According to r2SCAN, LaLiSe₂ (No. 14) has a formation energy of -2.00 eV per atom.

According to r²SCAN+rVV10, AgSbTe(210) surface (No. 62) has a surface energy γ of 0.42 J/m^2.

According to HSE06, K2Te5 (C2/m) has a calculated min. direct gap of 1.02 eV and a calculated Eg^SOC of 0.66 eV.

According to HSE06 (on a learned potential's structures, which DFT didn't relax again where its forces were small, with any size correction from that potential's own relaxations, and in HSE06's lattice), brownmillerite-type C2A (remark: here with no correction for the supercell's size) has a HSE06 migration barrier of interstitial Cu along the lowest-energy path of 0.456 eV.